First-principles data

* Cd2MgHg2ZnS6 [Cm, no. 8]: WC formation enthalpy -0.66 eV per atom
* WNi [Pmma]: MS-PBEl computed Eg 0.00 eV
* MgY2Rh2 [Immm, no. 71], at p = 6 GPa: optPBE-vdW mean atomic volume 19.9 Å^3/atom
* wurtzite ZnSe [P6_3mc, no. 186], [11-20] axis strained by +1%, remaining dimensions unchanged: HSE06 hybrid DFT computed Eg 2.41 eV [observed: unstrained ZnSe (wurtzite, P63mc): band gap 2.8 eV (0 K, direct)]
* Zr2CoSi2 [Immm, no. 71], in the unit cell of Zr2PdSi2: r2SCAN meta-GGA (remark: without LO-TO splitting) maximum zone-center phonon frequency (no LO-TO splitting) 349 cm-1
* MnFeGa [I4mm, no. 107]: r2SCAN meta-GGA (remark: doubtful) formation enthalpy -0.08 eV per atom
* YLuNb2O8 [C2]: HSE06 hybrid DFT mean atomic volume 12.1 Å^3/atom
* K3O4F [I4/mmm, no. 139]: DFT (PBEsol) (remark: without LO-TO splitting) maximum zone-center phonon frequency (no LO-TO splitting) 1206 cm-1
* NiCo2Ga3 [P4/mmm]: r2SCAN meta-GGA N(E) within ~0.2 eV of EF 0.446 states/eV per atom, Hill-averaged shear modulus GH 70.83 GPa, Young's modulus E in the Hill approximation 189.2 GPa, C11 282.3 GPa, C12 126.2 GPa, C13 176.5 GPa
* ScZnGaIn [Pmmm, no. 47]: mBEEF mean atomic volume 18.6 Å^3/atom
* Cs3KAu2AsP [Pm, no. 6], biaxially strained by -2% in the (001) plane: DFT (PBEsol) (remark: without LO-TO splitting) maximum zone-center phonon frequency (no LO-TO splitting) 298 cm-1
* YNaSTe [Cmmm, no. 65]: DFT (PBEsol) formation enthalpy -1.52 eV per atom
* Au4AgIn [C2/m, no. 12]: LDA (VWN) N(E) within ~0.2 eV of EF 0.320 states/eV per atom
* HfTaN [Pmn2_1, no. 31]: DFT (PBEsol) mean atomic volume 13.9 Å^3/atom
* Mg2HgZnS4 [P-4m2, no. 115]: BEEF-vdW bulk elastic modulus 55 GPa
* NaAuF4 [C2/m]: PBE0 computed Eg 5.01 eV
* MgZn2SbS4 [I-42m, no. 121]: DFT (PBEsol) minimum optical phonon frequency ω_min at the Γ point (imaginary modes negative) -182.4 cm-1
* La3AlO [Pm-3m]: DFT (PBEsol) ρ(300 K) 19.8 uOhm cm
* InGaV2O8 [C2/m, no. 12]: r2SCAN0 computed lowest direct bandgap 5.845 eV
* Pb4CdSTe4 [R-3m], at 8 GPa: DFT (PBEsol) (remark: without LO-TO splitting) maximum zone-center phonon frequency (no LO-TO splitting) 217 cm-1
* ZrS3 [P2_1/m, no. 11], uniaxially strained by +3% along [010]: r2SCAN+D3(BJ) strain energy 8.165 meV/atom, longitudinal stress in uniaxial tension (+) or compression (−) 4.119 GPa
* Sr3AsSb [Pmmn]: DFT-LDA formation enthalpy -1.12 eV per atom
* ZrZnSb2 [Amm2], on the lattice of ZrAlSb2: DFT-LDA (remark: doubtful) Fermi-surface average of vF 4.910 10⁵ m/s
* Zr3Co [Cmcm], +1.5% shear strain between [010] and [001]: PET-OMAD-S (machine-learned potential) strain energy 0.418 meV/atom, shear stress τ 0.486 GPa